Calculated properties

BaGa2O4 in Cc / r2SCAN / Pugh's ductility index (B/G): 2.39 / longitudinal elastic wave velocity (vl): 3.69 km/s / shear-wave speed cs: 1.91 km/s / vm: 2.14 km/s / θD: 251 K / glass limit of κ_lat: 0.65 W/mK
InZrS2 in P3m1, no. 156 / r²SCAN+rVV10 / real permittivity ε′ at 633 nm: 4.2 / imaginary dielectric function ε2(633 nm): 4.0
Sr2Pd3AsP2 in Immm, no. 71 / r2SCAN / cell volume per atom: 19.8 A^3/atom
Zr4CoCuAs2 in Pm, no. 6 / r2SCAN / distance between the nearest copper and arsenic atoms: 2.43 Å / distance between the nearest cobalt and arsenic atoms: 2.47 Å / distance between the nearest zirconium and cobalt atoms: 2.65 Å / distance between the nearest zirconium and arsenic atoms: 2.75 Å
BaMg2Pd2Ga2 in R-3m / r2SCAN / zz component of the Ba electric-field-gradient tensor in its principal axis system: -5.12 ×10²¹ V/m² / η of the EFG at Ba: 0.00 / magnitude of e²qQ/h at the Ba site: 29.2 MHz / highest pure quadrupole resonance frequency of barium: 14.6 MHz / zz component of the Mg electric-field-gradient tensor in its principal axis system: 1.26 ×10²¹ V/m² / η of the EFG at Mg: 0.00
AgCuZrSe3 in Cmcm, no. 63 / r2SCAN / occupied Se 4p band center relative to the valence band maximum: -3.40 eV
ThOI in R-3m, no. 166 / r²SCAN+rVV10 / energy offset between the first and second valence bands: 2.98 eV
Rb2NaInBi2 in Ibam, no. 72 / r²SCAN+rVV10 / average Bader charge of Rb: 0.72 e / average Bader charge of Na: 0.78 e / average Bader charge of In: 0.29 e / average Bader charge of Bi: -1.26 e